DFT results

When polar orthorhombic HfO₂ (space group Pca2₁) ((111) growth plane, +1% biaxial strain) is calculated with r2SCAN+rVV10, the mean Born effective charge of Hf is 5.20 e and the mean Born effective charge of O is -2.60 e. We ran r2SCAN+rVV10 on Hf₀.₅Zr₀.₅O₂, tetragonal, S.G. P42/nmc (0 GPa, Hf₁₆Zr₁₆O₆₄ quasirandom supercell, single configuration) and found that its mean Born effective charge of Hf is 5.32 e, its mean Born effective charge of Zr is 5.40 e and its mean Born effective charge of O is -2.68 e.